Calculated properties

At the SevenNet-0 (machine-learned potential) level, a (101)-oriented surface of Ti₄NbGa₃ (space group I4/mcm) (11.2 Å slab) shows a surface formation energy of 1.7 J/m^2. According to DFT (LDA), a (001)-oriented surface of Au₃InSb₂ (space group I4/mmm) (8.6 Å slab) (remark: doubtful: it includes the strain energy of another functional's geometry) has a surface formation energy of 0.5 J/m^2. At the DFT-PBEsol level, a (112̄0)-oriented surface of Ni₂AgAl₃ (space group P3m1) (6.9 Å slab) shows a surface formation energy of 1.5 J/m^2. At the r²SCAN+SOC level, a (100)-oriented surface of Y₂Pt₂Sn (space group P4/mbm) (11.4 Å slab) shows a surface formation energy of 1.4 J/m^2. At the MACE-MPA-0 (machine-learned potential) level, a (010)-oriented surface of W₄Mo₂C₃ (space group Cm) (13.5 Å slab) shows a surface formation energy of 3.3 J/m^2. According to PET-OMat-S (machine-learned potential), a (010)-oriented surface of Cd₂HgSe₂Te (space group Cm) (4.4 Å slab) has a surface formation energy of 0.1 J/m^2. At the rSCAN level, a (111)-oriented surface of fluorite-type UN₂ (9.0 Å slab) (remark: doubtful: it includes the strain energy of another functional's geometry) shows a surface formation energy of 1.1 J/m^2. According to DFT (LDA), a (010)-oriented surface of Sr₂IrAuIn₄ (space group Amm2) (4.5 Å slab) (remark: doubtful: it includes the strain energy of another functional's geometry) has a surface formation energy of 1.1 J/m^2. At the PET-OMat-S (machine-learned potential) level, a (111)-oriented surface of Ni₆Zn₂N (space group Fm3̄m) (4.2 Å slab) shows a surface formation energy of 1.7 J/m^2. At the MEAM (force field) level, the (10-10) surface of Pd2Cu7 (space group P-31m) (7.8 Å film) shows a surface formation energy of 1.6 J/m^2. According to vdW-DF2, a (100)-oriented surface of Mg₄NiO₅ (space group C2/m) (8.6 Å slab) (remark: doubtful: it includes the strain energy of another functional's geometry) has a surface formation energy of 3.1 J/m^2. At the MACE-MPA-0 (machine-learned potential) level, a (100)-oriented surface of AuAl₈ (space group I4/mmm) (8.5 Å slab) shows a surface formation energy of 0.8 J/m^2. At the vdW-DF2 level, a (001)-oriented surface of Mg₂PdSn₂ (space group I4₁/amd) (9.8 Å slab) (remark: doubtful: it includes the strain energy of another functional's geometry) shows a surface formation energy of 0.3 J/m^2. At the PET-OMat-S (machine-learned potential) level, a (001)-oriented surface of Ruddlesden–Popper K₂NiF₄ (19.4 Å slab) (remark: not the ground state) shows a surface formation energy of 0.2 J/m^2. At the MACE-MPA-0 (machine-learned potential) level, a (100)-oriented surface of Ba₄As₂O (space group I4mm) (7.6 Å slab) shows a surface formation energy of 0.5 J/m^2. According to SG4, a (110)-oriented surface of Hf₅Fe₄Zn (space group P4/mmm) (8.8 Å slab) (remark: doubtful: it includes the strain energy of another functional's geometry) has a surface formation energy of 2.3 J/m^2. At the DFT-r2SCAN level, the (11-20) surface of In3AlAs4 (space group P3m1) (4.2 Å film) shows a surface formation energy of 0.5 J/m^2. At the DFT-PBEsol level, a (112̄0)-oriented surface of GaAl₅ (space group P6̄m2) (4.3 Å slab) shows a surface formation energy of 1.0 J/m^2. According to r²SCAN+SOC, a (112̄0)-oriented surface of BaHfAs₂ (space group R3̄m) (6.0 Å slab) (remark: doubtful: it includes the strain energy of another functional's geometry) has a surface formation energy of 0.9 J/m^2. At the rMS-RPBEl level, a (100)-oriented surface of CdZn₂STe₂ (space group I4̄m2) (6.3 Å slab) (remark: doubtful: it includes the strain energy of another functional's geometry) shows a surface formation energy of 0.2 J/m^2. At the DFT-HSE06 level, the (11-20) surface of MgAlB4 (space group P6/mmm) (9.1 Å film) (remark: doubtful: it includes the strain energy of another functional's geometry) shows a surface formation energy of 2.8 J/m^2. At the DFT-PBEsol level, a (111)-oriented surface of Cs₂TaI₆ (space group Fm3̄m) (13.1 Å slab) shows a surface formation energy of 0.1 J/m^2. According to SOGGA, a (101̄0)-oriented surface of BaCaF₂ (space group R3̄m) (7.5 Å slab) (remark: doubtful: it includes the strain energy of another functional's geometry) has a surface formation energy of 0.5 J/m^2. At the DFT-PBEsol level, a (100)-oriented surface of Pt₂ZnGa₂ (space group P4/mbm) (13.9 Å slab) shows a surface formation energy of 1.6 J/m^2.